First-principles data

[r²SCAN] LaCoGa3 in I4mm, on the lattice of LaCoSi3: bulk resistivity at room temperature = 46.9 μΩ-cm
[GGA-PBEsol] AuZnAl4 in I41/amd, on the lattice of NiZnAl4: bulk resistivity at room temperature = 6.2 μΩ-cm